compound	symmetry	case	theory	result	measured
hexagonal HfO	P6̄2m	compare: mixture	RPBE	volume in RPBE 12.99 Å³ per atom; formation energy in RPBE -2.322 eV per atom	-
triclinic Y₂W₃O₁₂	P1̄	compare: structure	RPBE	volume in RPBE 17.75 Å³ per atom; formation energy in RPBE -2.553 eV per atom	Y2W3O12 (Pbcn): formation enthalpy = -4740 kJ/mol
Ba8Fe7GaSi4O28	P2	compare: mixture	RPBE	volume in RPBE 16.69 Å³ per atom; formation energy in RPBE -2.208 eV per atom; largest moment on an atom in RPBE 3.39 μB	-
tetragonal Li₂AuTaTe₄	P4̄2m	compare: mixture	RPBE	volume in RPBE 37.54 Å³ per atom; formation energy in RPBE -0.581 eV per atom	-